Simulation summary

the gas-phase ion-pair formation e⁻ + B(allyl)Cl2 → B(allyl)Cl⁺ + Cl⁻ + e⁻
functional: PBE0-D3(BJ)//ωB97X-D3(BJ)
remark: not checked against measurements
reaction threshold energy from thermochemistry at 0 K: 8.13 eV